Cl/W(110) at a coverage of 7.1 atoms/nm², recoil ejection of WCl2 from the surface, kick along the outward normal to the group WCl2 as a whole with ligands that it shared with its neighbours, which has 10 W-W and 4 Cl-W bonds to the surface and whose W lies 1.93 Å below the highest atom, 0.85 nm² cell at 0 K / RPBE on r2SCAN geometries (remark: the same calculation in r2SCAN missed its lab check on differences between elements' cohesive energies) / neutral WCl2 removal energy at frozen geometry 10.63 eV